baddeleyite-type HfO₂, W interstitial, charge +2, atom: Hf with 7 O at 2.04 to 2.31 Å and 1 W at 2.55 Å, 2.5 Å from the defect by r²SCAN => ground-state q_Bader(Hf) 2.42 e, change in Hf Bader charge relative to the perfect crystal -0.23 e